ZrPt2Se4Te2 [P3m1] by r²SCAN+rVV10 -> formation enthalpy -0.72 eV/atom
HgBe4SSe4 [R3m] by r2SCAN -> direction-averaged hole mass mh (harmonic mean) 0.501 m_0
Ti [Im-3m] by PBEsol -> D(E) averaged from about 0.2 eV below to about 0.2 eV above EF 2.158 states/eV per atom, mean carrier speed at the Fermi energy 3.111 10⁵ m/s
HfTiAsP [P63mc, #186] by r2SCAN -> bulk modulus K 138 GPa
MnFe5Pd2 [I4/mmm, #139] by optPBE-vdW -> D(E) averaged from about 0.2 eV below to about 0.2 eV above EF 1.130 states/eV per atom, near-EF spin polarization -47.83 %, highest spin magnetic moment among all atomic sites 3.203 μ_B
Ta4VC4 [I4/m, #87] by r2SCAN -> D(E) averaged from about 0.2 eV below to about 0.2 eV above EF 0.378 states/eV per atom
Nb2CoIrPt8 [P-4m2, #115] by SevenNet-l3i5 (machine-learned potential) (remark: without LO-TO splitting) -> top zone-centre optical mode 304 cm-1
LaPdAl [C2/m, #12] by MACE-MPA-0 (machine-learned potential) -> cell volume per atom 23.7 Å³ per atom
HfHgGa2 [P4/mmm, #123] by MACE-MPA-0 (machine-learned potential) -> Voigt–Reuss–Hill shear modulus 39.03 GPa, Hill Young's modulus EH 103.5 GPa, elastic stiffness coefficient c11 130.2 GPa, elastic stiffness coefficient c12 76.98 GPa, elastic stiffness coefficient c13 82.11 GPa, elastic stiffness coefficient c33 147.8 GPa
InGa6N4As3 [R3m], +1% biaxial strain in the (0001) plane by HSE06 -> D(E) averaged from about 0.4 eV below to about 0.4 eV above EF 0.069 states/eV per atom, strain-induced change in total energy 2.185 meV atom⁻¹, average in-plane stress (tensile positive) 2.113 GPa
LaZn4Ga2 [Cmmm, #65] by HSE06 -> lowest optical phonon frequency at Γ (imaginary shown as negative) 56.37 cm-1
FeNb2S6 [Cc, #9] by HISS -> net spin moment 0.00 μB/atom
KMg4As3 [R-3m, #166], on the lattice of KMg4Sb3 by PBEsol (remark: doubtful: the gap is so narrow that the bands may be inverted) -> direction-averaged hole mass mh (harmonic mean) 0.151 m_0
Sr2ZrHfO6 [P21/c, #14] by HSE06 -> calculated Eg^dir 5.557 eV
1T-titanium disulphide, +4.5% shear strain between [1-100] and [11-20] by GFN1-xTB (tight binding) -> D(E) averaged from about 0.2 eV below to about 0.2 eV above EF 1.655 states/eV per atom, mean carrier speed at the Fermi energy 0.508 10⁵ m/s, strain-induced change in total energy 4.988 meV atom⁻¹, shear stress σs 2.019 GPa
C28H14O6 [P21/c], at 2 GPa by HSE06+D3(BJ) -> electron band mass 1.96 m_0
CB4Cl6O [R3m, #160] by DD-RSH-CAM -> calculated electronic band gap 7.74 eV
Ga2Al3B3N8 [P-6m2, #187] by HSE06+D3(BJ) -> calculated Eg^dir 2.826 eV, median of the energy distribution of optical transitions 8.870 eV
In3Al2As2Sb3 [Cm, #8] by PBEsol -> cell volume per atom 29.7 Å³ per atom
strontium tellurite [P21/c, #14] by MS2 (remark: doubtful: it includes the strain energy of another functional's geometry) -> formation enthalpy -2.12 eV/atom
Ni5Co2Ag4 [Cm, #8] by HSE06 -> calculated electronic band gap 0.00 eV
RuPd3Ni2Si3 [Amm2] by r2SCAN -> formation enthalpy -0.55 eV/atom
Lu3RuGa2Zn3 [P-62m, #189] by PBEsol (remark: doubtful) -> elastic stiffness coefficient c33 115.8 GPa, νH 0.321, S-wave velocity of the polycrystalline material 1.962 km s⁻¹, Debye temperature from elastic wave velocities 249.0 K
Ag7Cd [Fm-3m] by SevenNet-0 (machine-learned potential) -> bulk modulus K 87 GPa
Ga3Sn2 [R-3m, #166] by HSE06 -> cell volume per atom 22.9 Å³ per atom
Cs2AgAuCl6 [I4/mmm, #139] by rSCAN -> calculated Eg^dir 0.679 eV
Cd2Sn3ZnO6 [P4mm, #99] by HSE06 -> calculated electronic band gap 1.39 eV
C4H8CuN2O4 [P21/c, #14], at 6 GPa by rVV10 (remark: doubtful) -> electron band mass 2.60 m_0
Sb2MoO6 [Aea2, #41] by PBEsol -> formation enthalpy -1.65 eV/atom
LiMgAsO4 [I-4, #82] by PBEsol -> bulk modulus K 53 GPa
ZnAg2Mn2O6 [R-3] by HSE12s -> calculated electronic band gap 2.55 eV
Cd6TiO8 [Fm-3m, #225], at 2 GPa by evGW0@PBEsol -> calculated Eg^dir 1.190 eV